Relaxed structures from a DFT study of SiCH3 adsorbed on Co/Si-terminated CoSi(100) precovered with 6.8 N per nm²

They can include metastable forms and reference structures, such as a clean host or a free molecule. Learned potentials proposed many of the starting structures, and made any amorphous part.

A slab (CCo48H3N8Si49), relaxed in rev-vdW-DF2 with the first 48 atoms held:
109
Lattice="12.4992 0 0 -3.1248 9.3744 0 0 0 25" pbc="T T F"
Co 0 2.219 6
Co 6.25 2.219 6
Co 3.125 5.344 6
Co 9.374 5.344 6
Co 0 8.469 6
Co 6.25 8.469 6
Si 0.983 0 6.055
Si 7.232 0 6.055
Si 4.107 3.125 6.055
Si 10.357 3.125 6.055
Si 0.983 6.25 6.055
Si 7.232 6.25 6.055
Si 4.687 0.58 6.874
Si 10.937 0.58 6.874
Co 2.468 1.562 6.929
Co 8.718 1.562 6.929
Si 1.562 3.704 6.874
Si 7.812 3.704 6.874
Co -0.657 4.687 6.929
Co 5.593 4.687 6.929
Si -1.562 6.829 6.874
Si 4.687 6.829 6.874
Co 2.468 7.812 6.929
Co 8.718 7.812 6.929
Co 4.687 2.468 8.21
Co 10.937 2.468 8.21
Co 1.562 5.593 8.21
Co 7.812 5.593 8.21
Co -1.562 8.718 8.21
Co 4.687 8.718 8.21
Si 0.58 1.562 8.264
Si 6.829 1.562 8.264
Si 3.704 4.687 8.264
Si 9.954 4.687 8.264
Si 0.58 7.812 8.264
Si 6.829 7.812 8.264
Co 5.344 0 9.139
Co 11.594 0 9.139
Si 3.125 0.983 9.084
Si 9.374 0.983 9.084
Co 2.219 3.125 9.139
Co 8.469 3.125 9.139
Si 0 4.107 9.084
Si 6.25 4.107 9.084
Co -0.906 6.25 9.139
Co 5.344 6.25 9.139
Si 3.125 7.232 9.084
Si 9.374 7.232 9.084
Co 0.017 2.233 10.422
Co 6.272 2.256 10.444
Co 9.391 5.344 10.384
Si 7.246 6.229 10.447
Co 0.004 8.48 10.436
Co 6.257 8.452 10.419
Si 0.99 0.058 10.461
Si 4.108 3.156 10.472
Si 10.364 3.177 10.527
Co 3.122 5.336 10.463
Si 0.982 6.216 10.471
Si 4.109 9.37 10.454
Si 10.943 0.529 11.239
Si 4.707 0.6 11.274
Co 8.675 1.543 11.31
Co 2.488 1.569 11.32
Si 7.881 3.706 11.334
Co -0.613 4.666 11.342
Si -1.603 6.753 11.344
Si 4.702 6.819 11.308
Co 2.497 7.781 11.291
Co 8.753 7.787 11.284
Si 1.546 3.673 11.397
Co 5.582 4.695 11.365
Co 10.877 2.268 12.536
Co -1.558 8.78 12.514
Co 4.753 2.528 12.557
Co 1.457 5.64 12.65
Co 7.865 5.6 12.56
Si 0.604 7.87 12.639
Co 4.677 8.724 12.631
Si 6.958 7.804 12.683
Si 6.83 1.506 12.805
Si 3.706 4.668 12.918
Si 0.294 1.294 13.299
Co -0.802 6.411 13.45
Co 2.226 9.331 13.421
Si 9.255 0.901 13.481
Si 3.248 1.172 13.5
Co 8.581 3.009 13.53
Co 2.283 3.073 13.509
Co 5.503 6.352 13.494
Si 3.149 7.327 13.52
Si 6.368 4.327 13.585
Si 9.33 7.512 13.599
Si -0.413 3.655 13.912
Si 9.573 5.022 13.857
N 0.325 5.189 14.018
N 6.738 2.725 14.115
N 0.39 8.943 14.054
N -2.792 9.139 14.106
N 10.374 3.523 14.184
N 3.694 5.859 14.232
Co 7.773 9.155 14.3
N 0.752 2.513 14.437
N 10.153 6.406 14.645
Si 5.756 8.209 14.838
C 4.792 8.468 16.441
H 7.531 0.124 16.478
H 3.956 7.758 16.515
H 5.469 8.311 17.294

A slab (CCo48H3N8Si49), relaxed in rev-vdW-DF2 with the first 48 atoms held:
109
Lattice="12.4992 0 0 -3.1248 9.3744 0 0 0 25" pbc="T T F"
Co 0 2.219 6
Co 6.25 2.219 6
Co 3.125 5.344 6
Co 9.374 5.344 6
Co 0 8.469 6
Co 6.25 8.469 6
Si 0.983 0 6.055
Si 7.232 0 6.055
Si 4.107 3.125 6.055
Si 10.357 3.125 6.055
Si 0.983 6.25 6.055
Si 7.232 6.25 6.055
Si 4.687 0.58 6.874
Si 10.937 0.58 6.874
Co 2.468 1.562 6.929
Co 8.718 1.562 6.929
Si 1.562 3.704 6.874
Si 7.812 3.704 6.874
Co -0.657 4.687 6.929
Co 5.593 4.687 6.929
Si -1.562 6.829 6.874
Si 4.687 6.829 6.874
Co 2.468 7.812 6.929
Co 8.718 7.812 6.929
Co 4.687 2.468 8.21
Co 10.937 2.468 8.21
Co 1.562 5.593 8.21
Co 7.812 5.593 8.21
Co -1.562 8.718 8.21
Co 4.687 8.718 8.21
Si 0.58 1.562 8.264
Si 6.829 1.562 8.264
Si 3.704 4.687 8.264
Si 9.954 4.687 8.264
Si 0.58 7.812 8.264
Si 6.829 7.812 8.264
Co 5.344 0 9.139
Co 11.594 0 9.139
Si 3.125 0.983 9.084
Si 9.374 0.983 9.084
Co 2.219 3.125 9.139
Co 8.469 3.125 9.139
Si 0 4.107 9.084
Si 6.25 4.107 9.084
Co -0.906 6.25 9.139
Co 5.344 6.25 9.139
Si 3.125 7.232 9.084
Si 9.374 7.232 9.084
Co 0.007 2.208 10.402
Co 6.296 2.23 10.431
Co 3.12 5.334 10.374
Co 0.027 8.481 10.377
Co 6.247 8.476 10.426
Si -2.11 9.346 10.402
Si 10.371 3.122 10.501
Si 4.121 3.182 10.472
Co 9.361 5.361 10.463
Si 7.218 6.235 10.487
Si 0.989 6.299 10.518
Si 4.102 9.362 10.473
Si 10.943 0.625 11.278
Co 8.757 1.545 11.305
Co 2.513 1.587 11.319
Si 1.587 3.705 11.293
Co -0.694 4.682 11.334
Co 5.645 4.675 11.323
Si 4.618 6.737 11.347
Si -1.518 6.793 11.3
Co 2.513 7.803 11.31
Co 8.662 7.801 11.336
Si 4.614 0.489 11.418
Si 7.824 3.708 11.354
Si 0.695 1.302 12.509
Co 4.773 2.476 12.452
Co -1.605 8.616 12.474
Co 1.487 5.517 12.579
Co 4.64 8.68 12.565
Si 6.891 1.498 12.742
Co 7.742 5.625 12.677
Si 6.813 7.852 12.72
Co 11.27 2.633 12.809
Si 9.991 4.736 12.822
Co 8.684 3.083 13.425
Co 5.452 6.254 13.439
Co 5.402 0.084 13.516
Co 11.68 0.073 13.463
Si 9.61 1.175 13.456
Co 1.47 3.038 13.575
Co -0.813 6.384 13.606
Si 2.76 7.291 13.588
Si 9.409 7.442 13.601
Si 0.17 8.481 13.721
Si -0.159 4.374 13.833
Si 6.065 3.585 13.98
Si 3.143 4.524 13.979
N 0.998 6.935 13.976
Si 3.283 1.891 14.121
N 6.663 5.163 14.129
N 6.482 8.951 14.069
N 9.873 5.893 14.18
N 7.182 2.333 14.297
N 3.777 6.08 14.313
N 4.382 3.297 14.369
N 3.902 0.397 14.694
Si -0.154 1.838 14.757
C -0.546 1.996 16.59
H 11.003 1.488 16.81
H -0.604 3.052 16.892
H 0.256 1.508 17.165

A slab (CCo48H3N8Si49), relaxed in rev-vdW-DF2 with the first 48 atoms held:
109
Lattice="12.4992 0 0 -3.1248 9.3744 0 0 0 25" pbc="T T F"
Co 0 2.219 6
Co 6.25 2.219 6
Co 3.125 5.344 6
Co 9.374 5.344 6
Co 0 8.469 6
Co 6.25 8.469 6
Si 0.983 0 6.055
Si 7.232 0 6.055
Si 4.107 3.125 6.055
Si 10.357 3.125 6.055
Si 0.983 6.25 6.055
Si 7.232 6.25 6.055
Si 4.687 0.58 6.874
Si 10.937 0.58 6.874
Co 2.468 1.562 6.929
Co 8.718 1.562 6.929
Si 1.562 3.704 6.874
Si 7.812 3.704 6.874
Co -0.657 4.687 6.929
Co 5.593 4.687 6.929
Si -1.562 6.829 6.874
Si 4.687 6.829 6.874
Co 2.468 7.812 6.929
Co 8.718 7.812 6.929
Co 4.687 2.468 8.21
Co 10.937 2.468 8.21
Co 1.562 5.593 8.21
Co 7.812 5.593 8.21
Co -1.562 8.718 8.21
Co 4.687 8.718 8.21
Si 0.58 1.562 8.264
Si 6.829 1.562 8.264
Si 3.704 4.687 8.264
Si 9.954 4.687 8.264
Si 0.58 7.812 8.264
Si 6.829 7.812 8.264
Co 5.344 0 9.139
Co 11.594 0 9.139
Si 3.125 0.983 9.084
Si 9.374 0.983 9.084
Co 2.219 3.125 9.139
Co 8.469 3.125 9.139
Si 0 4.107 9.084
Si 6.25 4.107 9.084
Co -0.906 6.25 9.139
Co 5.344 6.25 9.139
Si 3.125 7.232 9.084
Si 9.374 7.232 9.084
Co 0.011 2.22 10.399
Co 6.253 2.211 10.438
Si 10.365 3.11 10.441
Co 9.374 5.332 10.432
Co 3.117 5.365 10.389
Co 0.031 8.473 10.435
Co 6.287 8.49 10.412
Si 1 0.019 10.456
Si 7.23 0.018 10.459
Si 4.111 3.197 10.525
Si 0.997 6.245 10.528
Si 7.235 6.263 10.487
Si 10.952 0.54 11.291
Si 4.664 0.63 11.322
Co 2.46 1.598 11.29
Si 7.816 3.688 11.3
Si 1.559 3.751 11.278
Co -0.645 4.658 11.285
Co 5.694 4.664 11.303
Si -1.55 6.808 11.271
Co 8.724 7.808 11.322
Co 8.648 1.567 11.406
Si 4.634 6.711 11.356
Co 2.456 7.809 11.432
Co 4.822 8.668 12.434
Co 10.984 2.402 12.537
Co -1.516 8.705 12.539
Co 4.73 2.588 12.63
Co 7.845 5.575 12.61
Si 0.605 1.589 12.731
Si 10.01 4.576 12.651
Co 1.505 5.532 12.709
Si 0.576 7.674 12.825
Si 6.855 7.686 12.958
Si 6.779 1.633 13.243
Co 2.034 3.129 13.377
Co -0.98 6.186 13.409
Co 5.317 6.153 13.44
Co 11.735 0.027 13.47
Co 5.032 0.055 13.501
Si 9.462 0.963 13.458
Si 3.09 1.279 13.53
Si 9.453 7.384 13.516
Si 6.343 4.164 13.642
Si 3.25 7.713 13.697
N 6.908 0.033 13.938
Co 8.931 3.021 13.883
N 0.027 8.98 13.945
N 4.633 4.126 14.002
N 9.627 5.721 13.993
Si 0.068 4.35 14.119
N 6.902 8.91 14.232
Si 3.268 5.104 14.283
N 7.168 2.866 14.433
N 1.741 4.458 14.677
Si 10.981 2.724 14.809
N 3.93 6.596 14.777
H -0.057 1.517 16.42
C 11.377 1.795 16.399
H 10.759 0.891 16.488
H 11.174 2.464 17.249

A slab (CCo48H3N8Si49), relaxed in rev-vdW-DF2 with the first 48 atoms held:
109
Lattice="12.4992 0 0 -3.1248 9.3744 0 0 0 25" pbc="T T F"
Co 0 2.219 6
Co 6.25 2.219 6
Co 3.125 5.344 6
Co 9.374 5.344 6
Co 0 8.469 6
Co 6.25 8.469 6
Si 0.983 0 6.055
Si 7.232 0 6.055
Si 4.107 3.125 6.055
Si 10.357 3.125 6.055
Si 0.983 6.25 6.055
Si 7.232 6.25 6.055
Si 4.687 0.58 6.874
Si 10.937 0.58 6.874
Co 2.468 1.562 6.929
Co 8.718 1.562 6.929
Si 1.562 3.704 6.874
Si 7.812 3.704 6.874
Co -0.657 4.687 6.929
Co 5.593 4.687 6.929
Si -1.562 6.829 6.874
Si 4.687 6.829 6.874
Co 2.468 7.812 6.929
Co 8.718 7.812 6.929
Co 4.687 2.468 8.21
Co 10.937 2.468 8.21
Co 1.562 5.593 8.21
Co 7.812 5.593 8.21
Co -1.562 8.718 8.21
Co 4.687 8.718 8.21
Si 0.58 1.562 8.264
Si 6.829 1.562 8.264
Si 3.704 4.687 8.264
Si 9.954 4.687 8.264
Si 0.58 7.812 8.264
Si 6.829 7.812 8.264
Co 5.344 0 9.139
Co 11.594 0 9.139
Si 3.125 0.983 9.084
Si 9.374 0.983 9.084
Co 2.219 3.125 9.139
Co 8.469 3.125 9.139
Si 0 4.107 9.084
Si 6.25 4.107 9.084
Co -0.906 6.25 9.139
Co 5.344 6.25 9.139
Si 3.125 7.232 9.084
Si 9.374 7.232 9.084
Co 0.007 2.256 10.417
Co 6.272 2.25 10.447
Co 9.387 5.339 10.393
Si 0.992 6.239 10.44
Co 6.255 8.45 10.424
Co -0.001 8.476 10.437
Si 4.109 9.371 10.447
Si 0.984 0.074 10.467
Si 4.119 3.141 10.459
Co 3.118 5.319 10.454
Si 7.24 6.222 10.461
Si 10.365 3.191 10.591
Si 10.955 0.522 11.256
Si 4.698 0.598 11.272
Co 2.514 1.562 11.292
Co 8.679 1.55 11.303
Si 7.873 3.709 11.345
Si -1.634 6.817 11.305
Si 4.676 6.818 11.3
Co 2.477 7.785 11.288
Co 8.737 7.785 11.303
Si 1.571 3.633 11.367
Co -0.594 4.738 11.45
Co 5.564 4.695 11.358
Co -1.552 8.811 12.523
Co 10.857 2.195 12.593
Co 4.731 2.522 12.582
Co 1.455 5.609 12.595
Co 7.802 5.579 12.599
Co 4.66 8.73 12.62
Si 6.92 7.78 12.693
Si 0.6 7.867 12.677
Si 6.819 1.504 12.766
Si 3.66 4.607 12.837
N -0.068 4.896 13.333
Co -0.904 6.432 13.387
Co 2.199 9.351 13.42
Si 9.206 0.909 13.485
Si 3.207 1.18 13.498
Si 0.319 1.414 13.474
Co 2.148 3.024 13.543
Co 5.396 6.355 13.492
Si 3.139 7.37 13.514
Co 8.523 3.023 13.556
Si 6.283 4.332 13.596
Si 9.309 7.585 13.616
Si 9.411 5.071 14.035
N 6.625 2.707 14.078
Si -0.624 3.498 14.148
N 3.403 5.789 14.127
N 0.358 8.961 14.071
N -2.76 9.201 14.116
Co 7.765 9.194 14.254
N 10.191 3.59 14.433
N 0.714 2.607 14.725
N 10.135 6.469 14.658
Si 5.779 8.186 14.841
H 7.582 0.152 16.471
C 4.843 8.496 16.458
H 4.007 7.789 16.565
H 5.533 8.366 17.304

A slab (CCo48H3N8Si49), relaxed in rev-vdW-DF2 with the first 48 atoms held:
109
Lattice="12.4992 0 0 -3.1248 9.3744 0 0 0 25" pbc="T T F"
Co 0 2.219 6
Co 6.25 2.219 6
Co 3.125 5.344 6
Co 9.374 5.344 6
Co 0 8.469 6
Co 6.25 8.469 6
Si 0.983 0 6.055
Si 7.232 0 6.055
Si 4.107 3.125 6.055
Si 10.357 3.125 6.055
Si 0.983 6.25 6.055
Si 7.232 6.25 6.055
Si 4.687 0.58 6.874
Si 10.937 0.58 6.874
Co 2.468 1.562 6.929
Co 8.718 1.562 6.929
Si 1.562 3.704 6.874
Si 7.812 3.704 6.874
Co -0.657 4.687 6.929
Co 5.593 4.687 6.929
Si -1.562 6.829 6.874
Si 4.687 6.829 6.874
Co 2.468 7.812 6.929
Co 8.718 7.812 6.929
Co 4.687 2.468 8.21
Co 10.937 2.468 8.21
Co 1.562 5.593 8.21
Co 7.812 5.593 8.21
Co -1.562 8.718 8.21
Co 4.687 8.718 8.21
Si 0.58 1.562 8.264
Si 6.829 1.562 8.264
Si 3.704 4.687 8.264
Si 9.954 4.687 8.264
Si 0.58 7.812 8.264
Si 6.829 7.812 8.264
Co 5.344 0 9.139
Co 11.594 0 9.139
Si 3.125 0.983 9.084
Si 9.374 0.983 9.084
Co 2.219 3.125 9.139
Co 8.469 3.125 9.139
Si 0 4.107 9.084
Si 6.25 4.107 9.084
Co -0.906 6.25 9.139
Co 5.344 6.25 9.139
Si 3.125 7.232 9.084
Si 9.374 7.232 9.084
Co 0.008 2.235 10.389
Co 6.235 2.224 10.411
Co 9.363 5.333 10.438
Co 3.141 5.363 10.397
Co 0.014 8.461 10.431
Co 6.295 8.471 10.4
Si 0.984 0.04 10.475
Si 7.234 0.044 10.454
Si 10.373 3.115 10.47
Si 1.014 6.246 10.457
Si 7.232 6.237 10.503
Si 4.084 3.188 10.606
Si 1.537 3.737 11.243
Si 4.685 0.585 11.32
Si 10.963 0.641 11.279
Co 2.418 1.56 11.34
Co 8.763 1.567 11.257
Co -0.653 4.674 11.274
Si -1.596 6.811 11.268
Co 8.734 7.856 11.31
Si 7.776 3.61 11.395
Co 5.681 4.662 11.373
Si 4.653 6.702 11.411
Co 2.502 7.816 11.392
Co 4.805 8.71 12.447
Co 7.843 5.538 12.602
Co 1.589 5.613 12.629
Co -1.576 8.676 12.562
Co 4.656 2.393 12.664
Co 11.168 2.586 12.706
Si 9.944 4.596 12.712
Si 0.569 7.622 12.656
Si 6.911 7.792 12.746
Si 0.691 1.543 13.1
Si 9.34 0.801 13.304
Co 2.305 3.284 13.254
Co -1.011 6.167 13.382
Co 11.461 0.105 13.479
Co 5.48 6.345 13.526
Co 1.908 9.318 13.537
Si 6.567 1.656 13.627
Co 8.687 2.92 13.621
Si 0.065 4.205 13.56
Si 9.334 7.485 13.608
Si 3.048 1.075 13.654
Si 5.929 4.177 13.747
Si 3.307 7.648 13.7
N 0.051 8.734 13.906
N 6.916 0.004 14.033
N 9.606 5.817 13.997
N 4.267 3.718 14.217
N 1.561 4.643 14.422
Si 3.237 5.071 14.351
N 1.746 1.821 14.484
N 7.049 3.038 14.527
Si 10.63 1.996 14.77
N 3.981 6.523 14.8
C 11.073 2.442 16.529
H -0.336 2.338 16.646
H 10.769 3.478 16.739
H 10.561 1.766 17.228

A slab (CCo48H3N8Si49), relaxed in rev-vdW-DF2 with the first 48 atoms held:
109
Lattice="12.4992 0 0 -3.1248 9.3744 0 0 0 25" pbc="T T F"
Co 0 2.219 6
Co 6.25 2.219 6
Co 3.125 5.344 6
Co 9.374 5.344 6
Co 0 8.469 6
Co 6.25 8.469 6
Si 0.983 0 6.055
Si 7.232 0 6.055
Si 4.107 3.125 6.055
Si 10.357 3.125 6.055
Si 0.983 6.25 6.055
Si 7.232 6.25 6.055
Si 4.687 0.58 6.874
Si 10.937 0.58 6.874
Co 2.468 1.562 6.929
Co 8.718 1.562 6.929
Si 1.562 3.704 6.874
Si 7.812 3.704 6.874
Co -0.657 4.687 6.929
Co 5.593 4.687 6.929
Si -1.562 6.829 6.874
Si 4.687 6.829 6.874
Co 2.468 7.812 6.929
Co 8.718 7.812 6.929
Co 4.687 2.468 8.21
Co 10.937 2.468 8.21
Co 1.562 5.593 8.21
Co 7.812 5.593 8.21
Co -1.562 8.718 8.21
Co 4.687 8.718 8.21
Si 0.58 1.562 8.264
Si 6.829 1.562 8.264
Si 3.704 4.687 8.264
Si 9.954 4.687 8.264
Si 0.58 7.812 8.264
Si 6.829 7.812 8.264
Co 5.344 0 9.139
Co 11.594 0 9.139
Si 3.125 0.983 9.084
Si 9.374 0.983 9.084
Co 2.219 3.125 9.139
Co 8.469 3.125 9.139
Si 0 4.107 9.084
Si 6.25 4.107 9.084
Co -0.906 6.25 9.139
Co 5.344 6.25 9.139
Si 3.125 7.232 9.084
Si 9.374 7.232 9.084
Co 0.021 2.215 10.421
Co 6.299 2.242 10.412
Co 3.117 5.337 10.381
Co 9.347 5.342 10.424
Co -0.003 8.48 10.363
Co 6.235 8.477 10.434
Si -2.115 9.352 10.444
Si 7.219 0.004 10.482
Si 10.356 3.123 10.509
Si 4.125 3.189 10.496
Si 7.22 6.211 10.527
Si 0.97 6.292 10.545
Si -1.565 6.835 11.206
Si 10.942 0.614 11.271
Co 8.714 1.548 11.347
Co 2.518 1.611 11.338
Si 1.6 3.742 11.307
Co -0.672 4.68 11.304
Co 5.68 4.66 11.349
Si 4.641 6.729 11.335
Co 2.506 7.779 11.292
Co 8.653 7.784 11.32
Si 4.596 0.468 11.367
Si 7.815 3.711 11.397
Co 4.834 2.4 12.44
Si 0.721 1.284 12.56
Co 1.472 5.54 12.633
Co -1.66 8.569 12.569
Co 4.606 8.666 12.577
Co 11.248 2.607 12.727
Si 6.792 7.875 12.73
Si 9.985 4.837 12.753
Co 7.837 5.715 12.856
Si 6.822 1.379 12.95
Co -0.929 6.327 13.293
Co 11.66 0.033 13.418
Si 9.596 1.209 13.448
Co 8.742 3.175 13.446
Co 5.475 6.261 13.444
Si 2.963 7.227 13.526
Co 2.071 9.291 13.455
Co 1.411 3.08 13.574
Si 9.34 7.284 13.684
Si -0.261 4.399 13.796
Si 3.241 1.923 14.017
Si 6.09 3.597 13.956
Si 3.147 4.542 13.954
N 1.293 7.359 14.056
N 6.573 9 14.091
N 6.648 5.19 14.19
Si -0.052 8.408 14.194
N 7.252 2.396 14.327
N 4.383 3.292 14.27
N 3.844 6.034 14.407
N -1.586 7.642 14.475
N 3.79 0.479 14.724
Si -0.249 1.887 14.711
C 11.816 1.952 16.541
H 10.815 1.525 16.699
H -0.646 2.981 16.926
H 0.048 1.341 17.091

A slab (Co48N8Si48), relaxed in rev-vdW-DF2 with the first 48 atoms held:
104
Lattice="12.4992 0 0 -3.1248 9.3744 0 0 0 25" pbc="T T F"
Co 0 2.219 6
Co 6.25 2.219 6
Co 3.125 5.344 6
Co 9.374 5.344 6
Co 0 8.469 6
Co 6.25 8.469 6
Si 0.983 0 6.055
Si 7.232 0 6.055
Si 4.107 3.125 6.055
Si 10.357 3.125 6.055
Si 0.983 6.25 6.055
Si 7.232 6.25 6.055
Si 4.687 0.58 6.874
Si 10.937 0.58 6.874
Co 2.468 1.562 6.929
Co 8.718 1.562 6.929
Si 1.562 3.704 6.874
Si 7.812 3.704 6.874
Co -0.657 4.687 6.929
Co 5.593 4.687 6.929
Si -1.562 6.829 6.874
Si 4.687 6.829 6.874
Co 2.468 7.812 6.929
Co 8.718 7.812 6.929
Co 4.687 2.468 8.21
Co 10.937 2.468 8.21
Co 1.562 5.593 8.21
Co 7.812 5.593 8.21
Co -1.562 8.718 8.21
Co 4.687 8.718 8.21
Si 0.58 1.562 8.264
Si 6.829 1.562 8.264
Si 3.704 4.687 8.264
Si 9.954 4.687 8.264
Si 0.58 7.812 8.264
Si 6.829 7.812 8.264
Co 5.344 0 9.139
Co 11.594 0 9.139
Si 3.125 0.983 9.084
Si 9.374 0.983 9.084
Co 2.219 3.125 9.139
Co 8.469 3.125 9.139
Si 0 4.107 9.084
Si 6.25 4.107 9.084
Co -0.906 6.25 9.139
Co 5.344 6.25 9.139
Si 3.125 7.232 9.084
Si 9.374 7.232 9.084
Co 0.043 2.217 10.425
Co 6.298 2.24 10.403
Co 3.121 5.341 10.37
Co 9.359 5.319 10.422
Co -0.019 8.488 10.366
Co 6.234 8.473 10.43
Si 1.002 0.019 10.482
Si 7.22 0.009 10.486
Si 10.372 3.113 10.514
Si 4.117 3.175 10.492
Si 7.225 6.194 10.505
Si 0.973 6.306 10.529
Si -1.559 6.828 11.213
Si 10.944 0.59 11.278
Si 1.62 3.81 11.251
Co -0.65 4.674 11.321
Co 5.663 4.655 11.327
Si 4.633 6.731 11.328
Co 2.505 7.792 11.29
Co 8.664 7.758 11.291
Si 4.582 0.473 11.355
Co 8.718 1.544 11.355
Co 2.48 1.616 11.406
Si 7.806 3.691 11.4
Co 4.853 2.395 12.424
Co 1.414 5.68 12.648
Co -1.689 8.573 12.576
Co 4.615 8.668 12.589
Si 0.626 1.274 12.749
Co 11.192 2.546 12.662
Si 9.961 4.781 12.735
Si 6.772 7.818 12.675
Co 7.801 5.661 12.822
Si 6.827 1.375 12.974
Co -0.978 6.283 13.314
Co 1.425 3.181 13.358
Co 5.453 6.238 13.427
Co 2.05 9.293 13.444
Co 8.43 9.267 13.403
Si 9.59 1.199 13.486
Co 8.706 3.148 13.474
Si 2.979 7.251 13.536
Si 9.349 7.19 13.618
Si -0.331 4.314 13.817
Si 3.193 1.894 13.876
Si 3.115 4.519 13.932
Si 6.055 3.553 14.005
N 1.271 7.342 14.01
N 6.539 8.951 14.043
N 4.337 3.261 14.245
N 6.617 5.15 14.165
Si -0.086 8.382 14.187
N 7.224 2.364 14.379
N 3.812 6.006 14.385
N -1.626 7.63 14.479
N 3.735 0.48 14.667
